Simulation summary

MnSn2TeO8 (Cmmm) by r2SCAN+U → bulk modulus B_0 186 GPa